First-principles data

Ti(C6H6)(NH3)/TiN(100) with mixed N/Ti termination by rev-vdW-DF2 => shortest Ti-N distance (adsorbate Ti, surface N) 2.01 Å, nearest-neighbour distance from adsorbate Ti to surface Ti 2.90 Å, shortest C-Ti distance (adsorbate C, surface Ti) 2.60 Å, shortest N-Ti distance (adsorbate N, surface Ti) 2.54 Å, largest Ti-C bond length inside the adsorbate 2.35 Å, longest carbon-carbon bond length in the adsorbate 1.45 Å